Calculated properties

The reaction Mg(acnac)* + Hacnac(g) → Mg(acnac)2* + H* (on O) (acnac = 4-iminopent-2-en-2-olate) at a top Mg atom (originally bonded to 5 O) on bare MgO(100) (1.41 nm² cell) was studied in HSE06-D3(BJ)//r2SCAN+rVV10 (remark: not checked against measurements), where its ΔE_uptake of the ligand equals -1.38 eV. Within ωB97M-V//r2SCAN+rVV10, the reaction Ga* + F* + Hacac(g) → Ga(acac)* + HF(g) at the added Ga atom (originally bonded to 6 F) on GaF3(01-12) with one added GaF3 unit (2.01 nm² cell) (remark: not checked against measurements) is found to have a ΔE_uptake of the ligand of -0.98 eV. The reaction Hf* + pyridine(g) → Hf(py)* (py = pyridine) at a top Hf atom (originally bonded to 4 O and 3 Cl) on chlorinated monoclinic HfO2(-111), with 9.2 Cl per nm² (1.31 nm² cell) was studied in RPBE//r2SCAN+rVV10 (remark: not checked against measurements; includes the strain of a crowded layer; may include a rearrangement of the surface), where its ΔE_uptake of the ligand equals -2.93 eV. Within ωB97M-V//r2SCAN+rVV10, the reaction Al(OCH3)2* + F* + Si(CH3)3(OCH3)(g) → Al(OCH3)3* + SiF(CH3)3(g) at a top Al atom (originally bonded to 4 F and 2 O) on amorphous AlOF (in a rebuilt form of the surface, 1.39 nm² cell) (remark: not checked against measurements; one site of one small amorphous model) is found to have a ΔE_uptake of the ligand of -0.23 eV.